First-principles data

optB88-vdW//rev-vdW-DF2 run on SiH3N(CH3)2 adsorbed on Si-terminated NbSi2(10-12) precovered with 7.8 CH3 per nm², 1.53 nm² cell (remark: may include a further rebuilding of the surface; a rough estimate, and no saddle; the path's top lies elsewhere) finished: energy to press the molecule through the layer, relative to the gas = 0.34 eV